Computed values

Within r2SCAN, AlGaBi2V4O16 (space group #1) is found to have an enthalpy of formation of -2.31 eV per atom.
A thin (100)-oriented layer of SrAu4ZnIn (thickness ~7 Å, Ag replacing the outermost Au atoms) was studied in HSE06, where its work function Φ equals 3.88 eV.